Crystal, Symmetry, System, Method, Remark, Result
Sr4Se3S, R-3m, "Br-for-Se substitution, site 6c at 0 0 0.25, in the growth that favours it most", r2SCAN+rVV10 with HSE06 band edges, -, formation energy in the +1 charge state with the Fermi level at the valence band maximum -2.95 eV; formation energy in the 0 charge state with the Fermi level at the valence band maximum 0.09 eV
YAg2Zn3, P6/mmm, "(10-11) surface, ending in half a plane of Ag over YZn2", r²SCAN, -, work function φ 3.9 eV
(011)-oriented BaLaAgSe2S surface, Cmcm, "outermost layer Ag, subsurface Se, from the bulk band edges", HSE06, -, ionisation energy 5.9 eV
ScPaTe4, C2/m, -, HSE06, -, calculated monolayer energy gap 1.76 eV
(001)-oriented C26H24MnN6O2S2 surface, P-1, "outermost layer half a layer of Mn, subsurface H, CN, N, C, C2H and HN", r2SCAN+rVV10, -, local magnetic moment of the topmost Mn atoms 3.80 μB
MgGeTe2, R-3m, missing Ge atom, r2SCAN+rVV10 with HSE06 band edges, "further charges may be stable; Its formation energy is below zero at every Fermi level, so either the crystal takes up this defect in bulk, or a competing phase that would limit it isn't listed", acceptor ionization energy (0/1-) 0.00 eV; E_CBM - E(0/1-) 0.63 eV; E(1-/2-) - E_VBM 0.00 eV; E_CBM - E(1-/2-) 0.62 eV
Sr2GaAlSe5, Cmc21, "Ga on the Sr site, site 4a at 0 0.12 0.38", r2SCAN+rVV10 with HSE06 band edges, further charges may be stable, "spectral width of the emission at room temperature (h⁺ capture, initial q = 0) 0.43 eV"
(310)-oriented Mg2CdTeSe2 surface, Cmc21, "outermost layer MgCdTeSe, subsurface MgSe", r2SCAN+rVV10, -, vertical relaxation of surface tellurium (negative towards the centre of the slab) 0.29 Å; vertical relaxation of surface selenium (negative towards the centre of the slab) 0.14 Å; vertical relaxation of surface cadmium (negative towards the centre of the slab) -0.61 Å; vertical relaxation of surface magnesium (negative towards the centre of the slab) -0.61 Å